Computed values

gas-phase formation of MoHCl3 and SiHCl3 from MoCl4 and SiH2Cl2 via ligand exchange by ωB97X-D3(BJ) (ωB97X-V for some structures) → standard entropy of activation at 298 K (p° = 1 bar) on the triplet surface with respect to infinitely separated reactants -172.0 J/(mol K), ΔZPVE from separated reactants to the transition state on the triplet PES 4.1 kJ mol⁻¹
the gas-phase silylation SiBr4 + Si2H6 → SiH3SiBr3 + SiH3Br by ωB97X-D3(BJ) → entropy of activation at 298 K with respect to the free reactants (singlet channel, 1 bar standard state) -158.9 J/(mol K), ΔZPVE from the separated reactants to the singlet TS 6.4 kJ mol⁻¹
bimolecular oxidative-addition reaction between CuCl(g) and H2(g) producing CuH2Cl(g) by ωB97X-D3(BJ) → standard entropy of activation at 298 K (p° = 1 bar) on the triplet surface with respect to infinitely separated reactants -80.8 J/(mol K), ΔZPVE from separated reactants to the transition state on the triplet PES -8.3 kJ mol⁻¹
the gas-phase oxidative addition Rh(acac)(cod) + SiH2Cl2 → RhH(SiHCl2)(acac)(cod), acac: acetylacetonate, cod: 1,5-cyclooctadiene by ωB97X-D3(BJ) → entropy of activation at 298 K with respect to the free reactants (singlet channel, 1 bar standard state) -185.1 J/(mol K), ΔZPVE from the separated reactants to the singlet TS 4.4 kJ mol⁻¹